First-principles data

Sr-Ca-Ag-Mg compound SrCaAgMg (No. 2), 2/2 superlattice by PET-MAD-S 1.6 (machine-learned potential) (remark: doubtful: it relaxed to a cell whose proportions differ from the given one's by over 8%) => B_0 25 GPa
Pt-Au-Ag compound PtAuAg2 (No. 164), 3/3 superlattice by EAM (force field) => B_0 160 GPa